Computed values

Q: What does r2SCAN+rVV10 give for Sc5Al3N8 (P4mm)?
A: The calculated maximum gap around the Fermi energy is 0.603 eV and the calculated HOMO-LUMO gap is 0.603 eV.

Task: estimate the DFT (r2SCAN) result for the Ag4Pd5(100) surface (I4/mmm) (4.2 Å film).
Answer: ⟨dNN⟩ 2.724 Å, slab thickness between the outermost nuclei 2.853 Å and closest atom–atom distance 2.641 Å

Q: What does DFT (LDA) give for the full-Heusler InCu2Mn(110) surface (8.6 Å film)?
A: The density of electronic states g(E) within roughly 0.2 eV on either side of the Fermi level is 0.538 states/eV per atom and the maximum site-projected spin moment is 3.862 μB.

Q: What does DFT (r2SCAN) give for Ni12Pt3Fe (I4/mmm)?
A: The unit cell dimension a is 5.101 Å and the c-axis lattice parameter is 14.36 Å.

Task: estimate the DFT (r2SCAN) result for a neutral Zn-on-Al antisite in Zn4Al3 (P63/m) (28-atom cell).
Answer: average outward relaxation of the first-neighbor shell around the defect -0.010 Å and maximum host-atom displacement 0.035 Å

Task: estimate the rev-vdW-DF2 result for the ordered CdS0.4Se0.6(11-20) surface (R3m) (8.5 Å film).
Answer: ionization energy 5.90 eV

Task: estimate the SevenNet-l3i5 (machine-learned potential) result for Cu2NiIr (P4mm).
Answer: G_Hill 56.71 GPa, E_Hill 150.9 GPa, elastic modulus C11 260.7 GPa, elastic modulus C12 85.44 GPa, elastic modulus C13 126.4 GPa and elastic modulus C33 160.0 GPa

Q: What does DFT (r2SCAN) give for the Zn3Cu2Ni(110) surface (P4/mmm) (3.7 Å film) (remark: doubtful)?
A: The density of electronic states g(E) within roughly 0.2 eV on either side of the Fermi level is 0.438 states/eV per atom.